First-principles data

PBEsol predicts that the band of the O-H stretch of hydrogen-bonded OH bonded to Ga and In (one mode per cell) at the reacting site after the step O-SiH2(NEt2)* + H2O → O-SiH2(OH)* + HNEt2 (earlier: SiH2(NEt2)2 binds at O-H and loses NEt2 as HNEt2) on amorphous InGaZnO$_4$ with a surface OH density of 6.9 nm⁻² (in-plane cell area of 1.2 nm²) (remark: not checked against measurements; one small patch, and a learned potential made the glass; the product may have lower forms) has an IR intensity per cell with the field normal to the surface of 15 km/mol.

rev-vdW-DF2 gives the band of the rock of CH3 bonded to C (mixed with the C-C stretch of CH3 bonded to C; rock of CH3 bonded to N; the lower in wavenumber of 2 such; 3 modes per cell) at the reacting site after the step Si-H* + Hf(NEtMe)4 → Si-Hf(NEtMe)3* + HNEtMe on Si(100)-(2×1)-H phase with all dimers doubly occupied as H–Si–Si–H (in-plane cell area of 1.2 nm²) (remark: not checked against measurements; the product may have lower forms) an IR intensity per cell with the field normal to the surface of 1.9 km/mol.

rev-vdW-DF2 gives the band of the O-H stretch of OH bonded to Hf and Si (one mode per cell) at the reacting site before the step Hf-O-H* + GaMe3 → Hf-O-GaMe2* + CH4 (earlier: HfCl4 binds at O-H and loses Cl as HCl, then H2O replaces the grafted group's Cl with OH, releasing HCl (three times)) on OH-terminated α-cristobalite SiO$_2$(101) with 4.9 single Si-OH groups per nm² (in-plane cell area of 1.6 nm²) (remark: not checked against measurements) an IR intensity per cell with the field normal to the surface of 14 km/mol.

PBEsol gives the band of the bend of CH bonded to two C and two Mo (mixed with the C-C stretch of CH bonded to two C and two Mo; the 3rd highest in wavenumber of 7 such; 2 modes per cell) at the reacting site after the step RuCp2 → Ru(C5H5)* + C5H5* on bare Mo(110) (1.1 nm² cell) (remark: not checked against measurements; the product may have lower forms) an IR intensity per cell with the field normal to the surface of 0.1 km/mol.

PBEsol predicts that the band of the symmetric N-H stretch of hydrogen-bonded NH2 bonded to Si (one mode per cell) at the reacting site after the step N-H* + HfCl4 → N-HfCl3* + HCl on NH$_2$/NH-terminated β-Si$_3$N$_4$(10-10) (4.5 NH$_2$ nm⁻², 4.5 NH nm⁻²) (in-plane cell area of 1.3 nm²) (remark: not checked against measurements; the product may have lower forms; rough, from few k-points) has a total in-plane IR intensity per cell (both components added) of 120 km/mol.

r²SCAN+rVV10 gives the band of the bend of OH bonded to two Hf (the 3rd highest in wavenumber of 4 such; one mode per cell) at the reacting site after the step (O)2HfCl2* + H2O → (O)2HfCl(OH)* + HCl (earlier: HfCl4 binds at O-H and loses Cl as HCl, then the grafted group loses Cl as HCl to another O-H) on hydroxyl-terminated monoclinic HfO$_2$(-111) with 2.3 terminal and 2.3 bridged OH per nm² (in-plane cell area of 1.3 nm²) (remark: not checked against measurements; the product may have lower forms) an IR intensity per cell with the field normal to the surface of 0.3 km/mol.